Simulation summary

monoclinic AlScYLaO6 [P21], (100)-oriented surface | r2SCAN | γ_surf: 1.43 J m⁻²
tetragonal Ir6TaEr [P4/mmm], (100)-oriented surface | r2SCAN | γ_surf: 2.54 J m⁻²